Calculated properties

Q: What does HSE06 hybrid DFT give for GaScAl2N4 in No. 119?
A: The E_form is -1.15 eV atom⁻¹.

Task: estimate the DFT-LDA result for SnMoSe4 in C2/m (remark: doubtful: it includes the strain energy of another functional's geometry).
Answer: E_form -0.33 eV atom⁻¹